Formula & Space group & Functional & Calculated band gap E$_{g}$ [eV] \\
\hline
tetragonal CaCo$_{3}$As$_{8}$O$_{16}$ & P-4b2 & r2SCAN+U & 2.99 \\